First-principles data

Q: What does HSE give for EuAgAl₃ (I4mm)?
A: The E_f is -0.3 eV atom⁻¹.

Task: estimate the rev-vdW-DF2 result for tungsten thiotetrabromide (P1̄) (on the lattice of WSCl4).
Answer: orientationally averaged effective hole mass (harmonic average) 1.138 m_0 and median optical transition energy 2.774 eV